Computed values

Calculations on GaAlP<sub>12</sub>N<sub>22</sub> (Pm) with r²SCAN+rVV10 yield a K<sub>0</sub> of 181 GPa.
Calculations on KBa<sub>2</sub>Ge<sub>3</sub>SbSe (C2/m) with r²SCAN+rVV10 yield a K<sub>0</sub> of 30 GPa.
With r2SCAN, we obtain for copper(II) tantalate (CuTa<sub>2</sub>O<sub>6</sub>) (Immm) a volume per atom of 11.8 Å³/atom.
With HSE06, we obtain for LaLuSe<sub>3</sub> (Pnma) a theoretical min. direct gap of 1.20 eV and a theoretical E<sub>g</sub> (with SOC) of 1.08 eV.
Calculations on the (110) surface plane of VMo<sub>2</sub>O<sub>6</sub> (P4<sub>2</sub>/mnm) with r2SCAN yield an E<sub>ad</sub> (intact H<sub>2</sub>, r2SCAN) of -0.19 eV.
Calculations on the (0001) surface of Pd2Pt3Hg2Bi4 (R-3m) with RPBE yield a RPBE adsorption energy of O of 2.09 eV, a DFT-RPBE OOH adsorption energy of 3.94 eV and a ΔE(*O) − ΔE(*OOH) (GGA-RPBE) of -1.86 eV.
With r2SCAN, we obtain for Mn4SiBi2 (I4/mcm) a largest site-resolved magnetic moment of 3.70 Bohr magnetons, a net magnetization of 0.00 T, an abs(P(E<sub>F</sub>)) of 0.00 % and an energy gain of the FM state over the most stable alternative spin configuration of -28 meV per magnetic atom.
Calculations on a neutral vacant oxygen site (VO) in SrLa<sub>3</sub>Hf<sub>2</sub>Ru<sub>2</sub>O<sub>12</sub> (P1) (in the oxygen-rich limit) with r2SCAN yield an E<sub>form</sub> of 5.12 eV.